SnPt2Se6, substitutional In on the Sn site (In(Sn)) in a sheet, 1 in 4 by r2SCAN -> lattice constant a 6.489 Å, height between the outermost atoms 2.807 Å, mean distance from the doped site to its 6 nearest neighbours 2.730 Å, change in area per atom 0.349 %